Computed values

Ag-Au-Cu-Al compound AgAuCu2Al8 (C222) by PBEsol (remark: doubtful: the cell and its end members may not have kept one structure) -> mixing energy relative to AuCuAl4 and AgCuAl4 in the Cmme structure -4.915 meV per atom